DFT results

Formula	Symmetry	System	Functional	Remark	Result
Hf<sub>3</sub>O<sub>8</sub>Zr	#25	+1.6% biaxial strain in the (100) plane, other dimensions held	GGA-PBEsol	-	E<sub>strain</sub> 6.483 meV/atom; mean in-plane normal stress in the tension-positive convention 6.239 GPa
FeMnNiPt	#47	+6.75% shear strain between [100] and [010]	SevenNet-l3i5 (machine-learned potential)	-	E<sub>strain</sub> 11.20 meV/atom; shear component of the stress tensor 4.364 GPa
MgO<sub>3</sub>Zn<sub>2</sub>	#44	+1.6% biaxial strain in the (001) plane, other dimensions held	PET-OMAD-S (machine-learned potential)	-	E<sub>strain</sub> 5.161 meV/atom; mean in-plane normal stress in the tension-positive convention 4.230 GPa
3C-SiC	F-43m	-1.2% uniaxial strain along [001]	EDIP (force field)	-	E<sub>strain</sub> 1.525 meV/atom; uniaxial stress σ (positive in tension) -3.916 GPa
AlGa<sub>3</sub>N<sub>4</sub>	#8	+3% biaxial strain in the (001) plane, other dimensions held	GGA-PBE	-	E<sub>strain</sub> 25.08 meV/atom; mean in-plane normal stress in the tension-positive convention 11.10 GPa
LaO<sub>12</sub>Sb<sub>5</sub>	#166	+2.4% biaxial strain in the (0001) plane	GGA-PBEsol	-	E<sub>strain</sub> 11.35 meV/atom; mean in-plane normal stress in the tension-positive convention 5.247 GPa
CaCdZn<sub>10</sub>	#191	+3.6% uniaxial strain along [11-20], other dimensions held	r²SCAN	doubtful	E<sub>strain</sub> 3.962 meV/atom
Co<sub>8</sub>MoNbTa<sub>2</sub>	#156	+2.4% biaxial strain in the (0001) plane, other dimensions held	GGA-PBE	doubtful	E<sub>strain</sub> 20.19 meV/atom
Pt2Hg2O7	Fd-3m	+2% uniaxial strain along [001], other dimensions held	GGA-PBE	-	E<sub>strain</sub> 3.407 meV/atom; uniaxial stress σ (positive in tension) 4.660 GPa
zirconium tetraiodide	#13	+2.4% uniaxial strain along [100], other dimensions held	DFT-LDA	-	E<sub>strain</sub> 1.351 meV/atom; uniaxial stress σ (positive in tension) 0.441 GPa
Ge	Ia-3	+3% biaxial strain in the (110) plane, other dimensions held	PET-OMat-S (machine-learned potential)	-	E<sub>strain</sub> 14.72 meV/atom; mean in-plane normal stress in the tension-positive convention 3.458 GPa
La3Tl	Pm-3m	-1.2% biaxial strain in the (001) plane	CHGNet 0.3.0 (machine-learned potential)	-	E<sub>strain</sub> 0.227 meV/atom; mean in-plane normal stress in the tension-positive convention -0.123 GPa